Simulation summary

ZrCu2Sb (P63/mmc); AM05; near-Fermi-level density of states (DOS, window half-width ≈ 0.2 eV) 0.557 states/eV per atom